Simulation summary

* orthorhombic ScHfAg (Cmcm, No. 63): DFT-r2SCAN unsigned quadrupole coupling constant (QCC) of Hf 1200 MHz, Hf NQR frequency ν_NQR (highest line) 244 MHz, EFG V_zz (Ag) -1.64 ×10²¹ V/m², η of the EFG at Ag 0.32
* orthorhombic Ni₃Cu₂Ge (Cmmm, No. 65): DFT-r2SCAN unsigned quadrupole coupling constant (QCC) of Ge 11.5 MHz, Ge NQR frequency ν_NQR (highest line) 1.75 MHz
* monoclinic Cs₅BaTaP₄ (Cc, No. 9): r2SCAN+rVV10 unsigned quadrupole coupling constant (QCC) of Ta 296 MHz, Ta NQR frequency ν_NQR (highest line) 58.6 MHz
* VMoB2 (Amm2): DFT-r2SCAN unsigned quadrupole coupling constant (QCC) of Mo 1.39 MHz, Mo NQR frequency ν_NQR (highest line) 0.376 MHz
* monoclinic Cs₂NaMn(CN)₆ (P2₁/c, No. 14): DFT-r2SCAN unsigned quadrupole coupling constant (QCC) of Na 0.753 MHz, Na NQR frequency ν_NQR (highest line) 0.398 MHz, EFG V_zz (Mn) 11.5 ×10²¹ V/m², η of the EFG at Mn 0.46, unsigned quadrupole coupling constant (QCC) of Mn 91.4 MHz, Mn NQR frequency ν_NQR (highest line) 26.4 MHz
* tetragonal Ba₂PdAg₃Sn₄ (P4̄m2, No. 115): DFT-r2SCAN unsigned quadrupole coupling constant (QCC) of Pd 43.8 MHz, Pd NQR frequency ν_NQR (highest line) 13.2 MHz
* triclinic CuMgMn₄O₈ (P1, No. 1): r2SCAN+U unsigned quadrupole coupling constant (QCC) of Mg 3.17 MHz, Mg NQR frequency ν_NQR (highest line) 0.907 MHz
* triclinic C₁₃H₁₄BrNO (P1̄, No. 2): r2SCAN+rVV10 unsigned quadrupole coupling constant (QCC) of N 2.73 MHz, N NQR frequency ν_NQR (highest line) 2.46 MHz, EFG V_zz (Br) 72.0 ×10²¹ V/m², η of the EFG at Br 0.09, unsigned quadrupole coupling constant (QCC) of Br 537 MHz, Br NQR frequency ν_NQR (highest line) 269 MHz